According to r²SCAN+rVV10, Gd incorporated on the As sublattice in α-As2Se3 (4e Wyckoff site, 3 Se neighbours, mean distance 2.42 Å) has a dNN(Gd–Se) at q = +2 of 2.84 Å, a Gd off-site displacement, q = +2 of 1.24 Å, a dNN(Gd–Se) at q = 0 of 2.81 Å and a Gd off-site displacement, q = 0 of 0.82 Å.